First-principles data

orthorhombic ZrVCuAgGa₄ (space group Pmm2, orthorhombic) | MACE-MPA-0 (machine-learned potential) | V/N 16.5 A^3/atom
cubic TaNb₅ (space group F4̄3m, cubic) | OFR2 | enthalpy of formation 0.14 eV per atom